SiO2 (R-3m) by DD-r2SCANH => computed bandgap energy 10.17 eV; vs experiment: SiO2 (quartz, P3121): band gap 9.0 eV (approximate)
LaBN₂ (#2) by DFT-HSE06 => computed bandgap energy 3.25 eV